Q: What does GGA-PBEsol give for V3IrNi3Si5 in R3m?
A: The volume is 13.8 Å³ per atom.

Q: What does PET-OMat-S (machine-learned potential) give for TiCo4Al3 in P4/mmm, no. 123 (+1.2% (110) biaxial strain)?
A: The volume is 12.2 Å³ per atom.